Simulation summary

Formula  Symmetry  Method  Result
trigonal lead lanthanum bromide PbLa2Br2  No. 164  HSEsol  mean atomic volume 35 Å³ per atom
triclinic Ga2AlAsSe3(10-1) slab  No. 1  r2SCAN meta-GGA  surface energy 0.6 J/m2
ZrTa3N4  Pm-3m  r2SCAN meta-GGA  bulk modulus B 328 GPa
orthorhombic Sc3Se2S  No. 71  r2SCAN meta-GGA  magnetization M 0.0 Bohr magnetons per atom